Simulation summary

Calculations on Zn on Si's site next to interstitial Ni in diamond cubic Si in Fd-3m (charge 0, spin 1, about C3v symmetry, nucleus: Ni with 1 Zn at 2.30 Å and 6 Si at 2.48 to 2.59 Å, part of the defect and with the most spin) with HSE06 (remark: not checked against measurements; the ground state is unsure) yield a ⁶¹Ni quadrupole coupling constant of 19.4 MHz and an asymmetry of the EFG tensor of 0.00.